First-principles data

crystal, space group, case, functional, surface energy γ [J/m^2]
Al2Cu(11-20) slab, P-3m1, 4.3 Å thick layer, DFT-PBEsol, 1.29
NbSiC2(11-20) slab, R3m, 6.4 Å thick layer, PET-OMAD-S (machine-learned potential), 1.97